Calculated properties

- RhLiCs$_2$F$_6$ [Fm$\bar{3}$m, No. 225]: DFT-PBEsol B$_0$ 43 GPa
- TaSn2S6 [C2/m]: r2SCAN+D3(BJ) B$_0$ 37 GPa
- Ir$_2$Bi$_2$O$_7$ pyrochlore, uniaxial strain ∥ [111]: -0.8%: DFT-PBEsol volume 12.5 A^3/atom
- Ti$_2$Sb$_2$TeSe [Imm2, No. 44], at p = 0.5 GPa: PET-OMat-S (machine-learned potential) volume 22.2 A^3/atom
- AlCu$_3$Pt [Imm2, No. 44]: DFT-PBEsol formation energy per atom -0.34 eV/atom
- Zn$_6$CAs$_2$ [P$\bar{3}$1m, No. 162], at p = 10 GPa: HSE03 computed E$_g$ 0.00 eV
- TaW2Mo3 [I4/mmm]: PET-MAD-S 1.6 (machine-learned potential) formation energy per atom -0.09 eV/atom
- CaCsSbCl$_6$ [P312, No. 149], under biaxial strain of +1% in the (0001) plane, other dimensions fixed: hybrid DFT (HSE06) computed E$_g$ 4.45 eV
- Ga$_2$Ca$_3$O$_6$ [I4/mmm, No. 139]: DFT (r2SCAN) 50th-percentile optical transition energy 9.093 eV
- ScGe$_2$BiTe$_5$ [P3m1, No. 156], under biaxial strain of -3% in the (0001) plane, other dimensions fixed: r2SCAN+rVV10 average distance from each atom to its closest neighbor 2.896 Å, distance from bismuth to the closest atom in its first coordination shell 2.978 Å, longest Bi bond length in the first coordination shell 3.297 Å
- GdZrSb [I4/mmm]: DFT-PBEsol magnetization M 2.50 μB per atom
- CoLaSi$_2$ [Cmcm, No. 63]: HISS computed E$_g$ 0.00 eV
- GaAgAu$_4$ [Cmmm, No. 65]: LDA (VWN) average DOS within approximately ±0.2 eV of the Fermi level 0.283 states/eV per atom
- CuPt$_6$Sb [P4/mmm, No. 123], ordered, space group P4/mmm, 33% unlike pairs: DFT (LDA) average DOS within approximately ±0.4 eV of the Fermi level 0.754 states/eV per atom
- ZrTeFI [R3m, No. 160]: rVV10 formation energy per atom -1.81 eV/atom
- NaCu2VS4 [P-42m], +2.4% uniaxial strain along [110], other dimensions held: hybrid DFT (HSE06) (remark: doubtful) hole effective mass (harmonic mean over directions) 0.782 m_0